Computed values

Formula	System	Functional	Remark	⁷¹Ga C_Q [MHz]
amorphous InGaZnO4 of low density (5.53 g/cm³)	Ga atom (bonded to 4 O; 3.86 Å from the defect) at an O vacancy holding two H (charge +2; as one H on metal and a hydroxyl; the missing O was bonded to 2 In, 1 Ga and 1 Zn; nearest metals Ga at 1.7 Å, Zn at 2.0 Å, In at 2.6 Å, In at 2.9 Å and Ga at 3.1 Å)	LAK on r²SCAN geometries	such values missed their lab check; a learned potential made the glass	-7.2